First-principles data

r²SCAN predicts that Y10Ta4O25 in Pm has a formation energy of -3.6 eV/atom.